Calculated properties

Compound  Space group  Case  Method  Remark  Result
gaseous Zr(NMe2)3(O2CH)  -  name: tris(dimethylamido)(formato)zirconium  G0W0@ωB97X-D3(BJ)//ωB97X-D3(BJ)  not checked against measurements  IE of occupied level 7, numbered from the top with degenerate levels merged 12.8 eV; IE of occupied level 8, numbered from the top with degenerate levels merged 13.1 eV; IE of occupied level 9, numbered from the top with degenerate levels merged 13.6 eV; IE of occupied level 10, numbered from the top with degenerate levels merged 13.9 eV; IE of occupied level 11, numbered from the top with degenerate levels merged 14.7 eV; IE of occupied level 12, numbered from the top with degenerate levels merged 15.1 eV
tetragonal Al₃Zr  I4/mmm  free-standing wire, 0.94 nm across and running along [100],, D023 structure, 16 atoms per repeat, as Al12Zr4  RPBE on rescaled r²SCAN geometries  this method missed its lab check on elements' work functions  work function Φ 3.67 eV